Calculated properties

## In₂Si₂O₇ [#12], (100) biaxial strain, ε = -1.5%
LDA results
remark: doubtful
directionally averaged hole effective mass (harmonic mean): 1.874 m0

## chalcopyrite BeSiN₂ [#122], -0.8% uniaxial deformation along [001]
PBEsol results
directionally averaged hole effective mass (harmonic mean): 0.770 m0
strain energy Es: 0.520 meV atom⁻¹
longitudinal stress in uniaxial tension (+) or compression (−): -2.385 GPa

## ZnSiN₂ [#160], under 10 GPa pressure
r²SCAN results
directionally averaged hole effective mass (harmonic mean): 0.725 m0

## ordered Zr₀.₂₅Ti₀.₇₅O₂ [#21]
r²SCAN+rVV10 results
remark: doubtful
directionally averaged hole effective mass (harmonic mean): 2.355 m0

## Mg₂TiSiO₆ [#148], R-3-ordered, unlike-pair fraction 100%
LDA results
remark: doubtful
directionally averaged hole effective mass (harmonic mean): 2.754 m0

## MoBr₆ [#229]
rev-vdW-DF2 results
remark: doubtful
directionally averaged hole effective mass (harmonic mean): 2.392 m0

## YCoO3 [R3c]
SCAN results
directionally averaged hole effective mass (harmonic mean): 2.291 m0

## ordered Cd₀.₂₅Zn₀.₇₅Se [#215], (001) biaxial strain, ε = +0.8%
PBEsol results
directionally averaged hole effective mass (harmonic mean): 0.195 m0
strain energy Es: 0.521 meV atom⁻¹
mean in-plane stress σ∥ (positive = tensile): 0.525 GPa

## SnGeSTe [R3m]
revTPSS results
remark: doubtful: the gap is so narrow that the bands may be inverted
directionally averaged hole effective mass (harmonic mean): 0.162 m0

## Sn₂SiS₄ [#14]
LDA results
directionally averaged hole effective mass (harmonic mean): 1.319 m0

## ordered InSe₀.₇₅S₀.₂₅ [#156]
PBE+D3(BJ) results
directionally averaged hole effective mass (harmonic mean): 0.137 m0

## Sr2AlTaO6 [P4/mmm]
r²SCAN results
remark: doubtful
directionally averaged hole effective mass (harmonic mean): 1.367 m0

## HfSiO₄ [#166], (0001) biaxial strain, ε = +1.5%
r²SCAN results
remark: doubtful
directionally averaged hole effective mass (harmonic mean): 1.892 m0

## ordered ZnS₀.₂Se₀.₈ [#160], (0001) biaxial strain, ε = +0.5%
WC results
directionally averaged hole effective mass (harmonic mean): 0.265 m0
strain energy Es: 0.411 meV atom⁻¹
mean in-plane stress σ∥ (positive = tensile): 0.644 GPa

## PbCl₂ [#136]
GLLB-SC results
directionally averaged hole effective mass (harmonic mean): 1.264 m0

## chalcopyrite MgGeP₂
PBEsol results
directionally averaged hole effective mass (harmonic mean): 0.267 m0

## ZrSiN₂O [#9]
PBE results
remark: doubtful
directionally averaged hole effective mass (harmonic mean): 2.001 m0

## Al2PSb [R3m], -1% uniaxial strain along [0001]
WC results
directionally averaged hole effective mass (harmonic mean): 0.218 m0

## HfZrSnS6 [P3m1]
r²SCAN+D3(BJ) results
directionally averaged hole effective mass (harmonic mean): 0.870 m0

## GaS, sheet, +4.5% biaxial strain in its plane
LDA results
remark: doubtful
directionally averaged hole effective mass (harmonic mean): 1.718 m0

## ordered Hf₀.₂Zr₀.₈O₂ [#139], (001) biaxial strain, ε = -1.5%
SCAN results
directionally averaged hole effective mass (harmonic mean): 0.724 m0

## ordered Sn₀.₅Ge₀.₅Se₀.₇₅Te₀.₂₅ [#6], ε = +1.6% along [010], all other strain components zero
GLLB-SC results
directionally averaged hole effective mass (harmonic mean): 0.336 m0

## ordered Sn₀.₅Ge₀.₅Se₀.₅Te₀.₅ [#6], +1.8% shear, axes [100] and [010]
r²SCAN+rVV10 results
directionally averaged hole effective mass (harmonic mean): 0.404 m0
strain energy Es: 1.002 meV atom⁻¹
shear stress component: 0.637 GPa

## ordered Sn₀.₁Si₀.₉ [#82]
GLLB-SC results
directionally averaged hole effective mass (harmonic mean): 0.230 m0

## AuCu3OS [R3m]
PBE+U+D3 results
remark: doubtful: it relaxed to a cell whose proportions differ from the given one's by over 8%
directionally averaged hole effective mass (harmonic mean): 0.501 m0
arithmetic mean of the Voigt and Reuss shear moduli: 4.73 GPa
isotropic Young's modulus in the Voigt–Reuss–Hill (VRH) scheme: 13.92 GPa
C11: 116.6 GPa
C12: 108.1 GPa

## ordered Mg₀.₄Zn₀.₆O [#160]
PBEsol+D3(BJ) results
directionally averaged hole effective mass (harmonic mean): 0.774 m0

## Ba₂SrTi₃O₉ [#99], (001) biaxial strain, ε = +1.2%
PBEsol results
directionally averaged hole effective mass (harmonic mean): 1.152 m0
strain energy Es: 3.281 meV atom⁻¹
mean in-plane stress σ∥ (positive = tensile): 3.655 GPa

## B₂PN [#115], biaxially strained by -2.4% in the (001) plane, cell otherwise fixed
r²SCAN results
directionally averaged hole effective mass (harmonic mean): 0.250 m0
strain energy Es: 19.00 meV atom⁻¹
mean in-plane stress σ∥ (positive = tensile): -14.88 GPa

## Ga₂LuAlO₆ [#146]
PBE results
directionally averaged hole effective mass (harmonic mean): 2.134 m0

## ordered In₀.₅Al₀.₅N [#156], (0001) biaxial strain, ε = +0.5%
PBEsol results
directionally averaged hole effective mass (harmonic mean): 0.403 m0
strain energy Es: 0.680 meV atom⁻¹
mean in-plane stress σ∥ (positive = tensile): 1.579 GPa

## PbAl2ZrO6 [I-42m]
r²SCAN results
directionally averaged hole effective mass (harmonic mean): 0.768 m0

## novgorodovaite (CaCH₂O₃Cl), (001) biaxial strain, ε = +2%
PBEsol results
remark: doubtful
directionally averaged hole effective mass (harmonic mean): 3.323 m0